First-principles data

compound, system, method, remark, ΔE vs. AbC AcB stacking [meV per unit cell], perpendicular distance between facing atomic planes of neighbouring layers [Å], "Δφ (electrostatic potential in vacuum, above minus below) [mV]"
"SnSSe/ZrSe2 van der Waals bilayer midway between AbC AcB and AbC BaC stacking, upper SnSSe layer with S facing ZrSe2, Se facing vacuum and Sn in between", "stacking sequence read from the bottom up, capital letters denote anions, lattice-matched by strain", LDA, "not checked against measurements; rough, as the gap is nearly or fully closed", 26.23, 2.931, 220.4